First-principles data

At the GGA-PBEsol level, a lone Co ad-atom on Pt(111) (remark: the same calculation in r2SCAN+rVV10 missed its lab check on metal adatoms) shows an E_ads (vs. isolated atom, negative = bound) of -4.478 eV.

At the scalar-relativistic PBE0 level, a pair of neutral Br and Lu atoms in vacuum (energies in the center-of-mass system, collision at zero impact parameter, lowest state found) (remark: not checked against measurements) shows a distance of closest approach r0 at E = 1000 eV of 0.673 angstrom and a distance of closest approach r0 at E = 3000 eV of 0.4966 angstrom.

At the r2SCAN+rVV10 level, the reaction SiH2CH3* + H* → SiH2* + CH4(g) (elimination from an adsorbed fragment; the group's CH3 leaves with the other site's H) at two bonded surface atoms (Ge-SiH2CH3 and Ge-H) on silicon (110) passivated with hydrogen except at the sites involved (cell area 1.25 nm²) (remark: its k-points omit Γ, so the gap may be too wide) shows a vacuum-aligned highest occupied eigenvalue of the initial slab of -5.10 eV and a vacuum-aligned lowest empty level of the slab before the surface reaction of -3.06 eV.

At the HSE level, N on O's site next to a vacancy of O in wurtzite ZnO [P63mc] (charge +2, spin 1/2, about Cs symmetry, nucleus: N with 4 Zn at 1.88 to 2.07 Å, part of the defect and with the most spin) shows a p-orbital spin population in the atom's PAW sphere of 0.458 electrons.

According to transition-state theory on HSE06-D3(BJ)//r2SCAN+rVV10, the reaction Si-H* + Si3H8 → Si-SiH(SiH3)2* + H2 on H-terminated Si(100)-(2×1), one H per surface dimer atom (1.18 nm² supercell, gas pressure 10 Pa) (remark: r2SCAN+rVV10 missed its lab check on sticking probabilities; with estimated vibrations) has a log10 of the net rate per site in s⁻¹ at 150 °C, ignoring competing reactions of -19.5, a log10 of the net rate per site in s⁻¹ at 250 °C, ignoring competing reactions of -15.7, a log10 of the net rate per site in s⁻¹ at 350 °C, ignoring competing reactions of -13.1 and a log10 of the net rate per site in s⁻¹ at 450 °C, ignoring competing reactions of -11.3.

At the harmonic transition-state theory on optB88-vdW//rev-vdW-DF2 level, the elementary step Mo(HF)NF₃* → MoNF₃* + HF* on the Mo/N termination of β-Mo₂N(001) (remark: the same calculation in rev-vdW-DF2 missed its lab check on barriers; a lower minimum than the products' lies just after the saddle) shows a 300 °C reverse rate constant per site at unit coverages, log10(k/s⁻¹) of 9.9.

According to rev-vdW-DF2, Hf-substituted TaSi₂(101̄2) (Si-terminated, one Si → Hf, site depth 4.2 Å) has a height of Hf relative to the top atomic plane of the clean surface of -4.01 angstrom, an off-site displacement of Hf of 0.19 angstrom, a r(Hf–nearest Si) of 2.70 angstrom, a r(Hf–nearest Ta) of 2.78 angstrom, a Bader net atomic charge Q(Hf) of 1.05 e and a maximum displacement of the host atoms of 0.34 angstrom.

At the r²SCAN level, interstitial H next to interstitial H in Cu2O [Pn-3m] (charge 0, C1 symmetry, local vibrational mode: the 3rd highest of 6 found about its light atoms) (remark: the structure may be metastable in r2SCAN; the defect has a further local mode, which wasn't calculated) shows a mode localization (kinetic energy fraction) on the defect's H atom closest to Cu of 0.97 and an angular deviation of the atomic motion from ⟨110⟩ for the defect H with the shortest H–Cu distance of 20 °.

According to PBEsol + transition-state theory with r2SCAN vibrations, RhAl [Pm-3m] (stoichiometric crystal) (remark: the same calculation in r2SCAN missed its lab check on diffusion in compounds; a lower path may exist) has an Ea of the net-transport (non-tracer) diffusivity of Al at 300 °C of 3.07 eV, a lg D of Al at 100 °C, mass-transport diffusivity rather than tracer diffusivity, D in cm² s⁻¹ of -43.8, a lg D of Al at 300 °C, mass-transport diffusivity rather than tracer diffusivity, D in cm² s⁻¹ of -29.4 and a lg D of Al at 400 °C, mass-transport diffusivity rather than tracer diffusivity, D in cm² s⁻¹ of -25.4.

According to harmonic transition-state theory on RPBE//rev-vdW-DF2, the reaction cyclo[CH(SiI3)CHCHCHCH]* → cyclo[CH(SiI2)CHCHCHCH]* + I* on Si-terminated C49-TiSi2(021) (axes a < c < b) (remark: the reactant is unbound in this method, so this means little) has a log10 of the forward rate constant in s⁻¹ at 200 °C of 6.6, a log10 of the forward rate constant in s⁻¹ at 300 °C of 7.7 and a log10 of the forward rate constant in s⁻¹ at 400 °C of 8.4.

According to rev-vdW-DF2//r2SCAN+rVV10, the etch step CF3I(g) → CF3 (on 2 Mg and 1 O) + I (on 2 Mg) (CF3I breaking its C-I bond) on bare (100)-oriented MgO substrate (cell area 1.41 nm²) (remark: not checked against measurements) has an adsorption energy of the pre-reaction complex (negative if exothermic) of -0.33 eV and an energy change on forming the product from the separated reactants of -1.27 eV.

At the scalar-relativistic LDA level, an isolated pair of neutral Mn and Te atoms (lowest electronic state found, head-on collision, by centre-of-mass energy) (remark: not checked against measurements) shows a distance of closest approach r0 at E = 1 eV of 1.808 angstrom, a distance of closest approach r0 at E = 3 eV of 1.739 angstrom, a distance of closest approach r0 at E = 10 eV of 1.590 angstrom, a distance of closest approach r0 at E = 30 eV of 1.380 angstrom, a distance of closest approach r0 at E = 100 eV of 1.108 angstrom and a distance of closest approach r0 at E = 300 eV of 0.860 angstrom.

At the ωB97M-V//ωB97X-D3(BJ) level, the gas-phase dissociative ionization e⁻ + CoBr(CO) → Co(CO)⁺ + Br + 2 e⁻ (remark: not checked against measurements) shows a minimum energy thermochemically required for the reaction at 0 K of 10.71 eV.

At the rev-vdW-DF2 level, atomic H adsorbed on Ni/Si-terminated NiSi(111) precovered with 13.0 Si per nm² (1.54 nm² cell) (remark: this method missed its lab check on clean surfaces; the search may have missed a lower arrangement of the layer; the clean surface's cell may differ in width) shows a shift in adsorption energy vs. the clean surface (positive if weaker) of 0.04 eV.

According to ωB97M-V/C-PCM//B3LYP-D4, the aqueous cleavage of the Ge-Si bond of GeHF2-SiH3 (a cluster model of SiGe) by F⁻ (3 further explicit waters, etchant at 1 mol/L, associative path) (remark: this method missed its lab check; B3LYP-D4 and ωB97M-V disagree, so the saddle may be misplaced; ωB97M-V's barriers for Ge and SiGe are far above those from measured etch rates) has a Gibbs free energy barrier at 25 °C (largest rise from the reactants or any preceding minimum) of 139.0 kJ mol⁻¹ and a lg(k/s⁻¹) per bond from Eyring theory at 25 °C and c(etchant) = 1 mol/L of -11.6.

At the GGA-PBEsol level, a single Ru adatom on 1.5% biaxially tensile-strained Cu(100) (remark: the same calculation in r2SCAN+rVV10 missed its lab check on metal adatoms) shows an E_ads (vs. isolated atom, negative = bound) of -4.582 eV.